{"formula": "3C-carborundum", "sg": "F-43m", "case": "Al at the C position (Al_C), charge +3, 2 unpaired electrons, Al relaxed off the site, like an interstitial beside a vacancy, no free-carrier scattering, 1e20 defects/cm³, 300 K, relaxation-time approximation", "xc": "PBEsol (partly with r2SCAN force constants) + T-matrix and Boltzmann transport", "remark": "the same calculation in r2SCAN missed its lab check on dopants that give free carriers; the defect's scattering is probably a little low; leaves out scattering by the defect's spin or reorientation; may not be converged in the phonon mesh; from a small supercell, whose images affect the defect strongly", "frequency up to which the spectral thermal conductivity integrates to 50% of κ_lat [THz]": 1.8, "phonon mean free path Λ corresponding to a normalized cumulative thermal conductivity of 50% [nm]": 2300}